Calculated properties

When HgCdSe<sub>2</sub> [P3m1] (3 GPa) is calculated with Stillinger-Weber (force field), the wavenumber of the lowest-lying optical phonon at the Brillouin zone centre (negative if imaginary) is 59.56 cm-1.

We ran PBEsol on HfTiO<sub>4</sub> [I-4m2] (10 GPa) (remark: doubtful) and found that its wavenumber of the lowest-lying optical phonon at the Brillouin zone centre (negative if imaginary) is 59.36 cm-1.

When HfNbGe<sub>2</sub>Si<sub>2</sub> [C2] is calculated with MACE-MPA-0 (machine-learned potential), the wavenumber of the lowest-lying optical phonon at the Brillouin zone centre (negative if imaginary) is 104.6 cm-1.

When Au<sub>2</sub>PdAg [F-43m] is calculated with optB88-vdW, the wavenumber of the lowest-lying optical phonon at the Brillouin zone centre (negative if imaginary) is 111.2 cm-1.